Computed values

Y2MgS3 (#164) was studied in phonons alone in r2SCAN, at 300 K, where its electron mean free path λ at room temperature (r2SCAN, with any SOC correction) equals 5.5 nm and its intrinsic (phonon-limited) resistivity ρ_e-ph at room temperature (r²SCAN plus SOC correction, if any) equals 54.78 uOhm cm.